Bi2CrS4 [C2/m] by r2SCAN+rVV10 (remark: the magnetic order is undecided) → site magnetic moment (max.) 2.72 Bohr magnetons, magnetization 0.08 T, magnitude of the spin polarisation of the Fermi-level density of states 4 %, energy of the lowest non-ferromagnetic order relative to the ferromagnetic state 0.0 meV per magnetic atom